Relaxed structures from a DFT study of Na on Mg's site next to Ti on Mg's site in MgO (Fm-3m)

They can include metastable forms, forms that only their symmetry keeps from distorting, and reference structures, such as a clean host or a free molecule. Many lattices were held, and may come from another functional. Learned potentials proposed many of the starting structures, and made any amorphous part.

A supercell with the defect (78 Mg, 1 Na, 80 O and 1 Ti atoms, net moment 1 μB), relaxed in HSE06:
160
Lattice="4.2038 8.4076 -8.4076 8.4076 8.4076 4.2038 8.4076 -8.4076 4.2038" pbc="T T T"
Mg 4.198 6.304 -6.308
O 6.306 6.309 -6.298
Mg 6.305 8.375 -6.339
O 8.415 8.4 -6.3
O 8.405 2.103 -4.204
Mg 10.506 2.104 -4.204
Mg 4.207 4.202 -4.204
O 6.309 4.205 -4.206
Mg 8.407 4.202 -4.207
O 10.496 4.205 -4.216
Mg 12.627 4.205 -4.191
O 4.213 6.313 -4.206
Mg 6.305 6.289 -4.201
O 8.397 6.313 -4.204
Mg 10.517 6.299 -4.2
Mg 8.438 8.391 -4.206
O 10.511 8.41 -4.203
O 6.305 8.469 -4.194
O 8.402 10.507 -4.204
Mg 10.53 10.51 -4.206
O 10.525 12.608 -4.189
Mg 12.614 12.612 -4.201
O 8.404 -0.006 -2.103
Mg 10.503 -0.001 -2.107
O 12.604 -0.007 -2.098
O 14.713 1.987 -2.068
O 2.103 2.089 -2.116
Mg 4.203 2.105 -2.104
O 6.305 2.101 -2.1
Mg 8.402 2.097 -2.105
O 10.494 2.089 -2.101
Mg 12.598 2.12 -2.123
O 4.218 4.205 -2.116
Mg 6.304 4.202 -2.099
O 8.403 4.206 -2.106
Mg 10.488 4.206 -2.108
O 12.497 4.196 -2.095
Na 14.714 4.218 -2.126
O 6.306 6.316 -2.109
Mg 8.407 6.308 -2.1
O 10.496 6.317 -2.103
Mg 12.629 6.29 -2.105
Mg 16.801 6.289 -2.104
O 14.713 6.415 -2.091
Mg 6.302 8.393 -2.073
O 8.402 8.414 -2.107
Mg 10.517 8.404 -2.1
O 12.601 8.419 -2.101
Mg 14.713 8.423 -2.103
Mg 8.424 10.509 -2.084
O 10.508 10.51 -2.104
Mg 12.612 10.509 -2.1
O 14.714 10.515 -2.102
Mg 16.816 10.51 -2.098
Mg 10.512 12.612 -2.098
O 12.615 12.614 -2.098
Mg 14.714 12.609 -2.101
Mg 6.306 -2.097 0.005
O 8.405 -2.103 -0.003
Mg 10.505 -2.102 -0.001
Mg -0.001 0.001 -0.001
O 2.103 -0.006 -0.008
Mg 4.205 0.001 -0.003
O 6.305 -0.002 -0.002
Mg 8.404 -0.002 -0.001
O 10.507 0.004 -0.002
Mg 12.582 -0.016 -0.002
Mg 2.104 2.12 -0.006
O 4.202 2.1 0.001
Mg 6.307 2.105 -0.001
O 8.404 2.099 -0.001
Mg 10.489 2.103 -0.005
O 12.618 2.099 0
Ti 14.712 2.127 -0.018
Mg 4.189 4.204 0.014
O 6.317 4.205 -0.011
Mg 8.404 4.205 -0.001
O 10.493 4.2 0.011
Mg 12.578 4.22 -0.021
Mg 16.847 4.22 -0.02
Mg 6.303 6.3 0.009
O 8.405 6.309 -0.001
Mg 10.506 6.306 -0.005
O 12.619 6.296 0.001
Mg 14.713 6.319 -0.02
O 16.806 6.295 0.002
Mg 18.921 6.307 -0.004
Mg 8.41 8.406 0.005
O 10.51 8.404 -0.002
Mg 12.615 8.408 -0.004
O 14.713 8.42 0.013
Mg 16.811 8.408 -0.004
O 18.916 8.406 0.002
Mg 10.514 10.506 0.001
O 12.612 10.51 -0.002
Mg 14.713 10.509 0.003
O 10.512 12.612 -0.004
O 14.712 4.105 0.114
O 4.201 -4.202 2.1
Mg 6.309 -4.203 2.106
O 8.397 -4.204 2.089
Mg 10.512 -4.203 2.086
Mg 4.21 -2.105 2.101
O 6.306 -2.102 2.103
Mg 8.413 -2.106 2.104
O 10.512 -2.09 2.087
Mg 12.605 -2.108 2.107
Mg 6.312 -0.002 2.1
O 8.408 -0.003 2.101
Mg 10.505 -0.004 2.106
O 12.617 0.005 2.097
Mg 4.218 2.12 2.084
O 6.319 2.088 2.105
Mg 8.409 2.097 2.102
O 10.509 2.102 2.097
Mg 12.593 2.102 2.12
O 14.712 2.093 2.1
O 4.319 4.198 2.11
Mg 6.325 4.206 2.098
O 8.41 4.204 2.105
Mg 10.504 4.205 2.101
O 12.603 4.199 2.106
Mg 14.712 4.221 2.147
O 16.819 4.198 2.106
O 6.317 6.317 2.105
Mg 8.409 6.31 2.102
O 10.51 6.305 2.098
Mg 12.611 6.305 2.101
O 14.711 6.302 2.099
Mg 16.812 6.303 2.101
O 18.915 6.305 2.102
O 8.408 8.41 2.102
Mg 10.512 8.408 2.1
O 12.612 8.404 2.101
Mg 14.712 8.408 2.1
O 10.511 -4.209 4.09
O 8.409 -6.31 4.205
O 8.408 -2.101 4.204
Mg 10.51 -2.119 4.218
O 12.615 -2.1 4.202
Mg 8.415 -0.005 4.208
O 10.512 0.012 4.193
Mg 12.604 -0.004 4.214
O 14.713 0.003 4.204
O 8.412 2.102 4.204
Mg 10.506 2.101 4.205
O 12.613 2.104 4.204
Mg 14.712 2.099 4.225
O 16.813 2.1 4.201
O 10.508 4.205 4.206
Mg 12.605 4.204 4.208
O 14.71 4.2 4.206
Mg 16.819 4.205 4.209
O 8.412 6.307 4.206
Mg 10.51 6.303 4.195
O 12.611 6.304 4.204
O 12.623 0.012 6.308
Mg 14.712 -0.003 6.31
O 14.715 2.102 6.308
Mg 16.82 2.105 6.309
